DFT results

r2SCAN+U+rVV10 predicts that Al2VBr8 (C2/c) has a field gradient Vzz (Al) of -1.43 ×10²¹ V/m², a field gradient's asymmetry (Al) of 0.38, a quadrupole coupling size (Al) of 5.06 MHz, a highest NQR line (Al) of 1.48 MHz, a field gradient Vzz (V) of -0.56 ×10²¹ V/m² and a field gradient's asymmetry (V) of 0.08.

r2SCAN gives MgVSn4 (I4/mcm) a quadrupole coupling size (V) of 0.737 MHz, a highest NQR line (V) of 0.158 MHz, a field gradient Vzz (Sn) of -15.1 ×10²¹ V/m² and a field gradient's asymmetry (Sn) of 0.41.